Computed values

PBEsol predicts that Al₃V₃N₈ (No. 6) has a calculated minimum direct band gap of 0.706 eV.